optB88-vdW//rev-vdW-DF2 run on Nb7P4 in C2/m (remark: not checked against measurements) finished: harmonic free energy of formation at 200 °C (from solid Nb and black phosphorus) = -0.821 eV/atom, harmonic free energy of formation at 300 °C (from solid Nb and black phosphorus) = -0.815 eV/atom, harmonic free energy of formation at 400 °C (from solid Nb and black phosphorus) = -0.809 eV/atom
rev-vdW-DF2 run on *NH2 + *O → *NH + *OH on Ru(0001) finished: N-H distance in the transition state (breaking bond) = 1.37 Å, H-O distance in the transition state (forming bond) = 1.23 Å, magnitude of the transition state's imaginary frequency (rigid slab) = 1532 cm-1, net Bader charge on the adsorbate in the transition state = -1.18 e, zero-point correction to the forward barrier = -0.18 eV
RPBE//rev-vdW-DF2 run on atomic F overlayer on the Ni-Si co-terminated (111) face of NiSi, 1.16 nm² cell (remark: not checked against measurements) finished: mean formation energy per adsorbate (0.9 per nm², against F2(g)) = -4.23 eV, mean formation energy per adsorbate (2.6 per nm², against F2(g)) = -4.23 eV, mean formation energy per adsorbate (5.2 per nm², against F2(g)) = -4.00 eV, mean formation energy per adsorbate (7.8 per nm², against F2(g)) = -3.80 eV, mean formation energy per adsorbate (10.4 per nm², against F2(g)) = -3.61 eV
HSE06 on r2SCAN geometries run on low-density amorphous InGaZnO4 (5.53 g/cm³), O atom (bonded to 1 In, 1 Ga and 1 Zn; 2.42 Å from the defect) at an O vacancy holding two H (charge 0; as two H on metals; the missing O was bonded to 1 In and 2 Ga; nearest metals Ga at 1.6 Å, In at 2.2 Å, Ga at 2.5 Å, Zn at 2.9 Å and Ga at 3.6 Å) (remark: such values missed their lab check; a learned potential made the glass) finished: quadrupole coupling C_Q of ¹⁷O = 5.49 MHz
DFT-r2SCAN run on Ir (iridium) in Fm-3m, in shear on (111) along [-1-12], other stresses relaxed (remark: past the first instability in r2SCAN) finished: true shear stress (at 17.5% shear strain) = 30.4 GPa, true shear stress (at 19.1% shear strain) = 30.5 GPa, true shear stress (at 21% shear strain) = 30.3 GPa, true shear stress (at 24.5% shear strain) = 28.5 GPa
PBEsol + defect scattering theory run on TiSi2 in Cmcm, Ge on Ti's site (remark: not checked against measurements) finished: residual resistivity in the dilute limit (averaged over directions) = 51.8 μΩ cm per at.%
r2SCAN ΔSCF run on wurtzite gallium mononitride in P6_3mc, nitrogen self-interstitial paired with a hydrogen interstitial, charge 0, atom: Ga with 4 N at 1.86 to 1.94 Å, 2.8 Å from the defect (remark: such values missed their lab check, which had only other elements) finished: core-level Ga 2p binding-energy shift (relative to the perfect crystal) = -0.28 eV, initial-state part of the Ga 2p shift (relative to the perfect crystal) = -0.24 eV, final-state (screening) part of the Ga 2p shift (relative to the perfect crystal) = -0.04 eV
rev-vdW-DF2 with HSE06 band edges run on ZnTe (zinc telluride) in F-43m, gold on the zinc site, with the pure elements as reservoirs (remark: not checked against measurements) finished: formation energy with Fermi level in mid gap = 1.13 eV, most stable charge with Fermi level in mid gap = -1 e
LAK on r2SCAN geometries run on amorphous InGaZnO_x (In/Ga/Zn molar ratio 3/1/2), O atom (bonded to 3 In and 1 Zn at 1.99 to 2.24 Å), defect-free, quenched sample 3 (remark: such values missed their lab check; a learned potential made the glass) finished: quadrupole coupling C_Q of ¹⁷O = 2.34 MHz
r2SCAN with spin–orbit coupling run on TaRh2 in Pnma, r2SCAN structure, axes b < a < c finished: mean Fermi velocity = 3.31 ×10⁵ m/s
rev-vdW-DF2//r2SCAN+rVV10 run on a-SiO2 substrate with 4.1 Si-CH3 sites per square nanometre, inhibitor layer of aniline (bound by aniline → C6H6N* + H*, opening a bond of the surface), 1.45 nm² cell (remark: r2SCAN+rVV10 missed its lab check on layers' densities and losses; one patch of a glass that a learned potential made; sensitive to the site; the slab may have a lower form; this layer may not form) finished: saturation coverage (until sites run out or further molecules gain over 1.2 eV less than the first) = 2.8 molecules per nm²
CCSD(T)//ωB97X-D3(BJ) run on C2F4 + H⁻ channel of DEA to gaseous CHF2CF2, parent molecule: 1,1,2,2-tetrafluoroethyl radical (remark: not checked against measurements) finished: thermochemical threshold energy at 0 K = 1.39 eV
LAK on r2SCAN geometries run on In-Ga-O in the amorphous phase (In:Ga at. ratio 2:1), O atom (bonded to 3 In; 2.68 Å from the defect) at an O vacancy holding one H (charge +1; as H on metal; the missing O was bonded to 3 In and 1 Ga; nearest metals In at 2.1 Å, Ga at 2.1 Å, In at 2.4 Å, In at 2.6 Å and In at 3.3 Å) (remark: such values missed their lab check; a learned potential made the glass) finished: quadrupole coupling C_Q of ¹⁷O = 4.14 MHz
DFT-r2SCAN run on amorphous InGaZnO_x (In/Ga/Zn molar ratio 5/1/6), In atom (bonded to 5 O; to 4 O without the defect; 2.61 Å from the defect) at interstitial H (charge -1; as a hydroxyl; nearest metals Zn at 2.3 Å, Zn at 2.3 Å, Zn at 2.5 Å, In at 2.6 Å and Ga at 2.7 Å) (remark: such values missed their lab check, which had only other elements; a learned potential made the glass; it may ionize in a larger cell; metals trap two of the electrons, and in HSE06 such forms are almost never as stable as charge +1; includes a lasting rearrangement of the glass; the sign means little, as η is near 1) finished: quadrupole coupling C_Q of ¹¹⁵In = 166 MHz, field-gradient asymmetry η = 0.94
B2GP-PLYP-D3(BJ)//ωB97X-D3(BJ) run on the gas-phase dissociative electron attachment e⁻ + AsH2(NCO) → AsH(NCO)⁻ + H (remark: not checked against measurements) finished: thermochemical threshold energy at 0 K = 1.23 eV
DFT-PBEsol run on (2×1)-reconstructed Si(100) surface with each dimer atom capped by a single H, band of the rock of CH3 bonded to C (mixed with the C-C stretch of CH2 bonded to C and Si; C-C stretch of CH3 bonded to C; the 2nd highest in wavenumber of 3 such; one mode per cell) at the reacting site after the step Si-H* + Si(nPr)Cl3 → Si-Si(nPr)Cl2* + HCl, 1.2 nm² cell (remark: not checked against measurements; the product may have lower forms; rough, from few k-points) finished: infrared intensity (per cell, summed over both in-plane directions) = 0.4 km/mol
ωB97M-V//ωB97X-D3(BJ) run on gaseous SbH2(OEt), name: ethoxodihydridoantimony finished: change in the cation's energy on relaxing from the neutral's geometry = -0.90 eV
HSE06 ΔSCF on r2SCAN geometries run on amorphous InGaZnO_x (In/Ga/Zn molar ratio 1/2/1), O atom (of a hydroxyl; neighbours Zn at 1.91 Å (which has 5 O), Ga at 2.02 Å (5 O); H at 0.967 Å; 0.97 Å from the defect) at interstitial H (charge -1; as a hydroxyl; nearest metals Zn at 2.3 Å, Ga at 2.4 Å, Zn at 2.9 Å, In at 2.9 Å and Ga at 3.0 Å) (remark: a learned potential made the glass; metals trap two of the electrons, and in HSE06 such forms are almost never as stable as charge +1; includes a lasting rearrangement of the glass; without the cell's charged background, about 0.2 eV higher per unit of positive charge) finished: core-level O 1s binding-energy shift (relative to its element's mean in the defect-free film) = 1.07 eV
PBE0-D3(BJ)//ωB97X-D3(BJ) run on gas-phase dissociative electron attachment e⁻ + MgCl(OEt) → MgCl + OEt⁻ (remark: not checked against measurements) finished: thermochemical threshold energy at 0 K = 2.26 eV
DFT-HSE06 run on monoclinic (P21/c) HfO2 with Al on 12.5% of the cation sites and compensating vacancies on 3.12% of the O sites, with the dopants filling adjacent cation planes in turn, normal to the polar phase's a axis, stress-free, Hf28Al4O62 cell (remark: not checked against measurements) finished: calculated band gap (counting any defect levels) = 5.66 eV
DFT-HSE06 run on tetragonal P42/nmc Hf0.5Zr0.5O2 with Si substituting 9.38% of the cations, stress-free, one quasi-random Zr15Hf14Si3O64 cell (remark: the same calculation in r2SCAN+rVV10 missed its lab check; the tetragonal cell is distorted, and is tetragonal only on average; the cell is held, and may deform if free) finished: mean static permittivity (at fixed strain) = 37.8, lowest principal static permittivity (at fixed strain) = 18.7, middle principal static permittivity (at fixed strain) = 38.4, highest principal static permittivity (at fixed strain) = 56.3
rev-vdW-DF2//r2SCAN+rVV10 run on β-Si3N4(0001) with 6.0 NH2 and 6.0 NH per nm², after adsorbing 1.3 HF per nm², reaction HF(g) → HF(surface, split or whole), 1.50 nm² cell (remark: not checked against measurements) finished: mean reaction energy (from zero up to this coverage) = -1.03 eV, mean reaction energy (from 0.7 per nm² up to this coverage) = -1.26 eV
optB88-vdW//rev-vdW-DF2 run on SiCH3(ads) on TiSi(210) (Si-term., b < c < a) (remark: the same calculation in rev-vdW-DF2 missed its lab check) finished: formation energy (against CH4(g), SiH4(g) and H2(g)) = 0.25 eV
ωB97M-V/SMD//B3LYP-D4 with 12 explicit outer waters and a learned potential's vibrations run on aqueous conversion of [In(CH3S)(H2O)5]²⁺ (octahedral, singlet, ligand bound by 1 thiol S) to [In(CH3S)(H2O)6]²⁺ (pentagonal bipyramidal, singlet, ligand bound by 1 thiol S), balanced by liquid water; ligand, in any protonation state: methanethiolate (remark: not checked against measurements; unsure by about 10 kJ/mol) finished: standard Gibbs energy change at 25 °C = 27.0 kJ/mol
RPBE ΔSCF on r2SCAN+rVV10 geometries run on pristine CoSi2(111) terminated by a complete Si–Co–Si triple layer, surface Si atom (bonded to 3 Co and Si, and to Mo of the adsorbate; level with the adsorbate-free surface's top heavy atom; one of 2 alike) beside reacted Mo(CO)6 (split into C5MoO5 (on Co and Si) and CO (on Co)), coverage 0.91 per nm² (remark: its lab check passed, but had no case like this; other products may be lower) finished: core-level Si 2p3/2 binding energy (from the Fermi level, calibrated to one measured line) = 98.98 eV, core-level Si 2p3/2 binding-energy shift (relative to the substrate's own line) = -0.52 eV
LC-ωPBE-D3(BJ)/SMD//B3LYP-D4 run on the aqueous cleavage of the Ge-Si bond of Ge(OSiH3)3-SiH3 (a cluster model of SiGe under its native oxide) by OH⁻, 3 further explicit waters, etchant at 1 mol/L, associative path (remark: this method missed its lab check) finished: Gibbs energy of the reactant complex relative to the separated reactants (25 °C) = 41.6 kJ/mol, Gibbs energy of the first intermediate relative to the separated reactants (adduct, 25 °C) = -3.1 kJ/mol, Gibbs energy of the second transition state relative to the separated reactants (Ge-Si breaks, 25 °C) = 106.9 kJ/mol, Gibbs energy of the second intermediate relative to the separated reactants (with the bond broken and a new group on the center, 25 °C) = 102.9 kJ/mol, Gibbs energy of the third transition state relative to the separated reactants (H transfer, 25 °C) = 101.5 kJ/mol, Gibbs energy of the product complex relative to the separated reactants (25 °C) = -39.1 kJ/mol
ωB97X-D3(BJ) run on gaseous Nb(NtBu)Br⁻, quartet, anion of: bromo(tert-butylimido)niobium finished: Hirshfeld charge on the Nb atom = 0.05 e, Hirshfeld charge on the tert-butylimido ligand = -0.59 e, Hirshfeld charge on the Br atom = -0.47 e, Hirshfeld spin population on the Nb atom = 2.93, Hirshfeld spin population on the tert-butylimido ligand = 0.01, Hirshfeld spin population on the Br atom = 0.06
PW6B95-D3(BJ)//ωB97X-D3(BJ) run on ligand-exchange pathway from TiBr4 + Si2H6 to TiHBr3 + SiH3SiH2Br in the gas phase (remark: not checked against measurements) finished: reaction enthalpy at 298 K = 93.2 kJ/mol
PBE0-D3(BJ)//ωB97X-D3(BJ) run on the gas-phase dissociative electron attachment e⁻ + HfHCl3 → HfCl3⁻ + H (remark: not checked against measurements) finished: thermochemical threshold energy at 0 K = 1.93 eV
r2SCAN+rVV10//rev-vdW-DF2 run on elementary step Rh(CH2CHCH2)3* + O* ⟶ Rh(CH2CHCH2)2(CH2CHCH)* + OH* on O-precovered Rh(111) at 10.2 O per nm², 1.57 nm² cell (remark: the same calculation in rev-vdW-DF2 missed its lab check on clean surfaces' barriers; the slab's lower magnetic state isn't used) finished: activation barrier from the separately adsorbed reactants = 1.73 eV
r2SCAN on r2SCAN+rVV10 geometries run on hydroxylated α-Al2O3(0001) surface with 15.3 bridging OH groups per nm², Ta atom (bonded to 5 F, and to O of the surface) of intact adsorbed TaF5, coverage 0.73 per nm² (remark: a bond of the surface opens; less sure, as electrons probably drifted into a level that the hole pulls down) finished: Bader charge of Ta (with the core hole, counting its charge) = 3.04 e, adsorbate's gain of Bader electrons with the core hole (which overstates the charge transfer) = 0.46
B3LYP-D4/C-PCM run on the intermediate in the aqueous cleavage of the Si-O bond of Si(OSiH3)2(OH)-OSiH3 (a cluster model of SiO2) by water (helped by acetic acid), 3 further explicit waters, etchant at 1 mol/L, associative path; at this point: adduct finished: Si-O distance (bond to the leaving group) = 1.758 Å